First-principles data

Q: What does DFT (r2SCAN) give for Zr impurity at the Σ9 (221)[1-10] symmetric tilt grain boundary in face-centered cubic Cu (Γ = 1/0.77 atoms/nm²) (remark: this method missed its lab check)?
A: The ΔE_seg for the most stable segregation site, bulk Cu substitutional reference (negative = attractive) is -0.75 eV.